DFT results

We ran HSE on interstitial Li in quartz (silica) in P3221 (charge 0, spin 1/2, about C1 symmetry, nucleus: O with 2 Si at 1.60 to 1.76 Å and 1 Li at 1.82 Å, 1.76 Å from the atom with the most spin) (remark: this charge is never the stable one; its structure isn't quite that of the measured centre) and found that its principal ¹⁷O hyperfine value (smallest in size) is -161 MHz, its principal ¹⁷O hyperfine value (middle in size) is -162 MHz, its principal ¹⁷O hyperfine value (largest in size) is -204 MHz and its core-polarization part of the isotropic ¹⁷O hyperfine coupling is 8.31 MHz. When C on O's site next to C on O's site in monoclinic HfO2 in P21/c (charge +1, spin 1/2, on the O site with 3 Hf at a mean 2.08 Å and the O site with 3 Hf at a mean 2.08 Å, about C1 symmetry, nucleus: O with 4 Hf at 2.13 to 2.30 Å, 2.73 Å from the atom with the most spin) is calculated with HSE, the principal ¹⁷O hyperfine value (smallest in size) is -4.60 MHz, the principal ¹⁷O hyperfine value (middle in size) is -4.62 MHz, the principal ¹⁷O hyperfine value (largest in size) is -11.0 MHz and the core-polarization part of the isotropic ¹⁷O hyperfine coupling is 1.42 MHz.